Computed values

Calculations on monoclinic Mn(NH2)2F2 (space group C2/m) with r²SCAN+rVV10 yield a formation enthalpy of -1.2 eV atom⁻¹.